{"formula": "ordered Mg0.5Cd0.5O", "sg": "P4/mmm", "xc": "PBEsol", "remark": "doubtful", "energy relative to the composition-weighted average of CdO and MgO in their Fm-3m forms [meV per atom]": 137.7}